{"compound": "As₂Te₃ (arsenic(III) telluride)", "system": "chlorine incorporated on the tellurium sublattice (3-fold site) in a sheet, with 8.33% chlorine", "method": "LDA", "remark": "doubtful: the moment doesn't fit the electron count, so bands are partly filled on this k-mesh", "total spin magnetic moment of the cell [μ_B]": 0.556, "highest spin moment of any atom [μ_B]": 0.035}
{"compound": "Co1 S6 Ti3", "space_group": "#148", "system": "neutral vacancy on the titanium sublattice (site 1 of 2), 30-atom supercell", "method": "r²SCAN", "remark": "doubtful: the cells may be in different spin or electronic states, so their differences needn't come from the stated change", "DOS within ~0.4 eV of EF [states/eV per atom]": 0.393}
{"compound": "Li2 Se4 Sn1 Sr1", "space_group": "#121", "system": "(100) facet, 7.0 Å slab", "method": "GGA-PBEsol", "electron affinity χ [eV]": 4.09}
{"compound": "L12 titanium trialuminide", "system": "zirconium incorporated on the titanium sublattice, 1 out of 8", "method": "GGA-PBEsol", "DOS within ~0.4 eV of EF [states/eV per atom]": 0.540}
{"compound": "delta′-dititanium nitride", "system": "silver incorporated on the titanium sublattice, 1 out of 20", "method": "r²SCAN", "substitutional energy [eV]": 3.76}
{"compound": "ferroelectric LN", "space_group": "#161", "system": "phosphorus incorporated on the oxygen sublattice, 1 out of 24", "method": "r²SCAN", "lattice parameter a [Å]": 5.207, "cell length c [Å]": 14.06, "doped-site bond distance d_avg, averaged over the 4 nearest neighbours [Å]": 2.435, "atomic volume change ΔΩ/Ω0 [%]": 4.465}
{"compound": "Ba1 Ga2 Ni2", "space_group": "#139", "system": "(100) facet, 8.3 Å slab", "method": "GGA-PBEsol", "workfunction [eV]": 3.34}
{"compound": "Au1 Ba2 F2 Te2", "space_group": "#115", "system": "bromine incorporated on the tellurium sublattice, 1 out of 8", "method": "r²SCAN", "DOS within ~0.4 eV of EF [states/eV per atom]": 0.360}
{"compound": "Hf1 In1 Pd2", "space_group": "#123", "system": "silver incorporated on the indium sublattice, +1.6% biaxial strain in the (001) plane (indexed on the ordered cell), 25% Ag doping", "method": "GGA-PBEsol", "DOS within ~0.4 eV of EF [states/eV per atom]": 0.587}
{"compound": "Ca2 Mg4 Zn1", "space_group": "#166", "system": "(0001) facet, 7.4 Å slab", "method": "HSEsol", "remark": "doubtful", "DOS within ~0.2 eV of EF [states/eV per atom]": 0.453}
{"compound": "Co5 Cu1 Pt2", "space_group": "#65", "method": "r²SCAN", "magnetic moment [μB per atom]": 1.30}
{"compound": "ε-nickel nitride", "system": "phosphorus incorporated on the nitrogen sublattice, with 25% phosphorus", "method": "SOGGA", "DOS within ~0.4 eV of EF [states/eV per atom]": 0.673}